At the r2SCAN ΔSCF on r2SCAN+rVV10 geometries level, a C atom (bonded to 3 H and Si; one of 3 alike) of intact adsorbed SiMe3(NMe2) on clean β-Si$_3$N$_4$(0001) surface (areal coverage of 0.67 per square nanometer) (remark: not checked against measurements; the surface is metastable, as it has a lower form; at best metastable, as a reacted form is lower) shows a core-level C 1s binding-energy shift (relative to C bonded to 3 H and Si in gaseous SiMe3(NMe2)) of 0.51 eV, an initial-state part of the C 1s shift (relative to C bonded to 3 H and Si in gaseous SiMe3(NMe2)) of 1.57 eV and a final-state (screening) part of the C 1s shift (relative to C bonded to 3 H and Si in gaseous SiMe3(NMe2)) of -1.06 eV. According to r2SCAN-D4/SMD//B3LYP-D4 with 12 explicit outer waters, the ionization equilibrium [Zn(C$_2$HO$_4$)(H$_2$O)$_4$]⁺ ⇌ H⁺ + [Zn(C$_2$O$_4$)(H$_2$O)$_4$] in aqueous media (ligand, in any protonation state: oxalate) (remark: the same calculation in ωB97M-V/SMD missed its lab check; the method's mean absolute error on like measurements is 2.6 log units) has a pKa at 25 °C of -0.4. According to B3LYP-D4/C-PCM, the second transition state in the aqueous cleavage of the Si-O bond of Si(OH)2-O in the ring Si(OH)2O(SiH2O)3 (a cluster model of SiO2) by HF with H3O⁺ (3 further explicit waters, etchant at 1 mol/L, its parts already together, associative path; at this point: Si-O breaks and 2 H transfers) has a Si-O distance (bond to the leaving group) of 1.881 Å and a magnitude of the imaginary frequency of 380 cm-1. According to r2SCAN+rVV10, pseudomorphic Ir/WC(0001) with a clean, W-terminated substrate (2-layer film) has a work function of 5.54 eV, a shortest distance from the first layer to substrate W of 2.68 Å, a Bader charge per atom of the first layer of -0.36 e, a magnitude of the top layer's Hirshfeld spin moment per atom of 0.72 μB and a top layer's d-band centre relative to the Fermi level of -1.81 eV. According to ωB97X-D3(BJ), gaseous GaCl3(PH3)⁺ (doublet, in loosely held pieces, cation of: trichloro(phosphine)gallium) (remark: DFT may falsely share the charge between the ion's pieces) has a shortest Ga-Cl distance of 2.065 Å and a Ga-P distance of 3.631 Å. At the rev-vdW-DF2 level, a bilayer of MoSSe (S-Mo-Se from the bottom) in AbA BaB stacking (sites labeled bottom to top, uppercase for anions and lowercase for cations) (remark: not checked against measurements) shows an electrostatic potential step (vacuum above minus below) of 1385.1 mV, an interlayer shear mode of rigid layers of 19.8 cm-1 and an interlayer breathing mode of rigid layers of 34.5 cm-1. According to r2SCAN+rVV10, the MoO$_2$Cl$_2$/GaN(10-10) adsorption system with a bare substrate (molecularly adsorbed at 1.01 per nm²) (remark: partly dissociated, with a bond stretched by over 18%; at best metastable, as a reacted form is lower in r2SCAN+rVV10) has a shortest bond from adsorbate Cl to surface Ga of 2.27 Å, a shortest bond from adsorbate Mo to surface N of 1.95 Å, a shortest bond from adsorbate O to surface Ga of 1.91 Å, a largest change in Mo-Cl bond length on adsorption of 0.461 Å and a largest change in Mo-O bond length on adsorption of 0.129 Å. At the binary-encounter-Bethe (BEB) theory on Hartree-Fock orbitals with an ωB97M-V threshold level, gaseous SnF4(OH2) (name: aquatetrafluorotin) (remark: not checked against measurements; its ionization threshold is unsure) shows an electron-impact ionization rate coefficient (Maxwellian electrons, kT = 2 eV) of 1.3e-17 m³/s, an electron-impact ionization rate coefficient (Maxwellian electrons, kT = 3 eV) of 2.6e-16 m³/s, an electron-impact ionization rate coefficient (Maxwellian electrons, kT = 5 eV) of 3.5e-15 m³/s and an electron-impact ionization rate coefficient (Maxwellian electrons, kT = 10 eV) of 3.2e-14 m³/s.